Calculations on a two-dimensional (2D) nanosheet of orthorhombic silicon monosulfide (Cmc2_1, #36) (4 layers) with HISS (remark: doubtful: this k-mesh is coarse for a metal) yield an ionization energy of 5.72 eV.
Calculations on the (010) facet of monoclinic Li3SbNi2O6 (C2/m, #12) (8.9 Å film) with HISS yield an ionization energy of 6.82 eV.
Calculations on the (11-20) facet of trigonal Cs2SiH6 (P-3m1, #164) (11.5 Å film) with SCAN yield an ionization energy of 3.90 eV.
Calculations on the (010) facet of monoclinic Ga2NP (Cm, #8) (8.8 Å film) with GGA-PBEsol yield an ionization energy of 4.94 eV.
Calculations on the (11-20) facet of hexagonal ZnBaGe (P6_3/mmc, #194) (8.8 Å film) with MS-B86bl yield an ionization energy of 2.81 eV.
With GGA-PBEsol, we obtain for the (110) facet of orthorhombic Ag2BaSiSe2Te2 (Fmm2, #42) (14.5 Å film) an ionization energy of 4.78 eV.
Calculations on the (010) facet of orthorhombic VTi2O6 (Pnnm, #58) (9.9 Å film) with r²SCAN yield an ionization energy of 5.77 eV.
Calculations on a two-dimensional (2D) nanosheet of rhombohedral Sn2ZrSe6 (R-3, #148) (1 layer) with DFT-LDA yield an ionization energy of 6.19 eV.